DFT results

[r2SCAN] ZrGe5N8 (space group R-3m): conduction-band effective mass = 0.18 m_0
[rVV10] GeBi2S2Te2 (space group R3m): conduction-band effective mass = 0.17 m_0
[PBE+D3(BJ)] HfSSe (space group C2/m) (remark: doubtful): conduction-band effective mass = 0.43 m_0
[PBE] AlYLa2O6 (space group R-3) (remark: doubtful): conduction-band effective mass = 3.21 m_0
[PBE+D3(BJ)] MgSn3O4 (space group P4mm): conduction-band effective mass = 0.43 m_0
[rev-vdW-DF2] Ge2SbGaS5 (space group P3m1) (remark: doubtful: the gap is so narrow that the bands may be inverted): conduction-band effective mass = 0.26 m_0
[PBEsol] SnSi5Ge6 (space group C2), +1% [010] uniaxial strain: conduction-band effective mass = 0.26 m_0
[r2SCAN] ZrSi2C3 (space group P3m1): conduction-band effective mass = 0.47 m_0
[rev-vdW-DF2] SnGe3SSe3 (space group Pm): conduction-band effective mass = 0.37 m_0
[rev-vdW-DF2] BP (space group P-6m2), +1% biaxial strain in the (0001) plane: conduction-band effective mass = 0.34 m_0 [expt.: unstrained BP (zincblende, F-43m): electron mass 0.67 m_e (300 K)]
[PBEsol] InScYN3 (space group Imm2): conduction-band effective mass = 0.38 m_0
[mBJ] ZnMg3Cd4Te8 (space group I-4m2), external pressure of 0.5 GPa: conduction-band effective mass = 0.19 m_0
[LDA] GaAlIn2O6 (space group R3), [1-100]–[0001] shear strain: +0.75%: conduction-band effective mass = 0.23 m_0
[PBE+D3] Bi2Te2Se, isolated sheet, -0.75% equibiaxial in-plane strain: conduction-band effective mass = 0.10 m_0
[PBE+D3(BJ)] SnGa2Cd3O8 (space group Cm), biaxially strained by +1% in the (100) plane: conduction-band effective mass = 0.12 m_0
[PBE] Pb6CdSe2Te5 (space group R3m): conduction-band effective mass = 0.64 m_0